Simulation summary

H_Ru in Ru(0001) (site depth 4.2 Å), side-of-vacancy site for H, vacancy formation energy included by RPBE on rescaled rev-vdW-DF2 geometries (remark: the same calculation in rev-vdW-DF2 missed its lab check on pure metals) → substitution energy E_sub, H on Ru site, μ_H = ½ μ(H2, gas), μ_Ru = μ(bulk Ru) 2.49 eV
Si/Ti-terminated C54-TiSi2(131) with one Si atom 2.8 Å below the surface replaced by S, axis convention a < b < c by rev-vdW-DF2 (remark: this method missed its lab check on pure metals) → S_Si defect formation energy with chemical potentials from gas-phase H2S minus H2 for S and the elemental solid for Si -0.40 eV, solute segregation energy (zero at the corresponding site 4.6 Å deep, negative where this site is more stable) 0.01 eV
Cu in place of one Si atom 3.4 Å below the Si/Ti-terminated TiSi(210) surface, axes b < c < a by BEEF-vdW on rescaled rev-vdW-DF2 geometries (remark: the same calculation in rev-vdW-DF2 missed its lab check on pure metals) → Cu-for-Si substitution energy vs. solid copper and silicon 1.46 eV, solute segregation energy (zero at the corresponding site 5.0 Å deep, negative where this site is more stable) 0.05 eV